Calculated properties

Task: estimate the r2SCAN with HSE06 band edges result for a Na-site vacancy (VNa) in Na14Cd2O9 [P-3, No. 147] (2c (0, 0, 0.25)) (remark: further charges may be stable).
Answer: unpaired electrons (charge 0) 1 and unpaired electrons (charge -1) 0.00

Q: What does DFT (r2SCAN) give for the (103) facet of EuRh2P2 [I4/mmm, No. 139] (outermost layer Rh, subsurface P)?
A: The tensile surface stress averaged over directions is -0.1 N/m.

Q: What does hybrid DFT (HSE06) give for the (010) facet of Sr5Ge2P6 [Pbam, No. 55] (outermost layer Sr, subsurface P, from the bulk band edges)?
A: The electron affinity is 1.50 eV.

Q: What does r2SCAN with HSE06 band edges give for As incorporated on the O sublattice (AsO) in cubic Y2O3 (remark: further charges may be stable)?
A: The transition level above valence band (+3/+1) is 2.02 eV, the transition level below conduction band (+3/+1) is 3.63 eV, the transition level above valence band (+1/-1) is 3.41 eV and the transition level below conduction band (+1/-1) is 2.25 eV.

Task: estimate the DD-RSH-CAM result for a Te-site vacancy (VTe) in ordered BeTe0.75Se0.25 [P-4m2, No. 115] (2f site at (0.5, 0.5, 0.26)) (remark: further charges may be stable).
Answer: transition level above valence band (+2/+1) 1.48 eV, transition level below conduction band (+2/+1) 1.43 eV, transition level above valence band (+1/0) 1.60 eV and transition level below conduction band (+1/0) 1.30 eV

Task: estimate the r2SCAN with HSE06 band edges result for Li incorporated on the Ca sublattice (LiCa) in ordered Ba0.5Ca0.5Ga2O4 [Imm2, No. 44] (under the most favorable growth conditions for the defect).
Answer: formation energy with Fermi level in mid gap 1.82 eV

Q: What does DFT (r2SCAN) give for AgInP2O7 [P21/c]?
A: The energy above hull is 0.0 meV/atom, the cohesive energy is 4.94 eV/atom and the density is 4.62 g/cm³.
In experiments on it, the density is 4.67 g/cm³ (monoclinic, single crystal, calculated from X-ray cell).

Task: estimate the DD-RSH-CAM result for a Zn-on-Te antisite (ZnTe) in Zn3BeTe4 [P-43m, No. 215].
Answer: transition level above valence band (+2/+1) 0.92 eV, transition level below conduction band (+2/+1) 2.24 eV, transition level above valence band (+1/0) 1.12 eV, transition level below conduction band (+1/0) 2.03 eV, transition level above valence band (0/-1) 1.72 eV and transition level below conduction band (0/-1) 1.44 eV

Task: estimate the r2SCAN with HSE06 band edges result for a S-site vacancy (VS) in CaLaGa3S7 [P21, No. 4] (2a site at (0.19, 0.0, 0.11)) (remark: further charges may be stable).
Answer: zero phonon line (electron capture at charge +2) 1.83 eV, relaxation energy (electron capture at charge +2) 1.20 eV, emission peak if radiative (electron capture at charge +2) 0.63 eV and emission width at 300 K (electron capture at charge +2) 0.59 eV

Q: What does DFT (r2SCAN) give for the (100) facet of MgNiGe [Pnma, No. 62] (outermost layer Ni, subsurface Ge)?
A: The work function is 4.94 eV.

Q: What does DFT (r2SCAN) give for a disordered solid solution of TixZr1−xSi2 (x = 0.75) [Cmcm, No. 63]?
A: The volume is 14.9 Å³/atom.

Task: estimate the DFT (r2SCAN) result for a neutral Cd-site vacancy (VCd) in YCdInS4 [Imma, No. 74] (under cadmium-rich conditions).
Answer: change of net moment 0.0 μB